Calculated properties

PBE+D3 run on In₂Al₅P₇ [I4̄m2] finished: mean electron effective mass = 0.37 m_e
DFT (PBEsol) run on ScInAlN₃ [P3m1], P3m1 order with 25% unlike pairs finished: mean electron effective mass = 0.59 m_e
DFT (PBEsol) run on LiMgP [Pnma] (remark: doubtful) finished: mean electron effective mass = 0.31 m_e
PBE+D3(BJ) run on CdZnSeTe [P3m1], +2.25% biaxial strain in the (11-20) plane finished: mean electron effective mass = 0.07 m_e
DFT (PBEsol) run on Ga₄Br₇ [R3̄m], -0.75% biaxial strain in the (0001) plane finished: mean electron effective mass = 0.45 m_e
DFT (r2SCAN) run on HfZr2GeO8 [Amm2] finished: mean electron effective mass = 0.64 m_e
DFT (PBE) run on SrSc₂B₂O₇ [R32] finished: mean electron effective mass = 0.63 m_e
optB88-vdW+U run on PbHgI4 [P3m1] finished: mean electron effective mass = 0.57 m_e
GFN1-xTB (tight binding) run on zinc blende CuBr finished: mean electron effective mass = 0.32 m_e; vs expt.: electron mass = 0.25 m_e (cubic (Td), single crystal)
r2SCAN+rVV10 run on Ga3AlP4 [R3m] finished: mean electron effective mass = 0.41 m_e
DFT (PBEsol) run on As₂TaNbO₈ [Pm] finished: mean electron effective mass = 1.48 m_e
DFT (r2SCAN) run on TiSn₂Si₃O₁₂ [P2], +2% biaxial strain in the (100) plane, other dimensions held finished: mean electron effective mass = 0.92 m_e
DFT (PBE) run on RbAgIn₂Br₈ [P1̄], at 2 GPa finished: mean electron effective mass = 0.36 m_e
revPBE+D3(BJ) run on CaMgSeTe [R3m] finished: mean electron effective mass = 0.41 m_e
DFT (PBE) run on LaScAl2O6 [R32] finished: mean electron effective mass = 2.08 m_e
DFT (PBEsol) run on YScInN₃ [Imm2] finished: mean electron effective mass = 0.38 m_e
DFT (r2SCAN) run on CdSnO₃ [C2/m] finished: mean electron effective mass = 0.21 m_e
DFT (r2SCAN) run on Sr2HfTiO6 [Amm2], -2.4% biaxial strain in the (010) plane (remark: doubtful) finished: mean electron effective mass = 1.47 m_e
DFT (r2SCAN) run on In₂GeSiO₇ [Cm] finished: mean electron effective mass = 0.32 m_e
DFT (PBEsol) run on ScCu2InO4 [C2/m], -4.5% biaxial strain in the (010) plane finished: mean electron effective mass = 0.54 m_e
DFT (PBEsol) run on SnGe2SiO8 [Imm2] finished: mean electron effective mass = 0.25 m_e
PBE+D3(BJ) run on H₄InNF₄ [I4/mcm] finished: mean electron effective mass = 0.55 m_e
DFT (PBEsol) run on ordered Ba₀.₂₅Sr₀.₇₅F₂ [R3̄m], +1% biaxial strain in the (0001) plane, other dimensions held finished: mean electron effective mass = 0.50 m_e
DFT-LDA run on ordered Hf₀.₂Zr₀.₈O₂ [I4/m], -1.5% biaxial strain in the (001) plane finished: mean electron effective mass = 0.70 m_e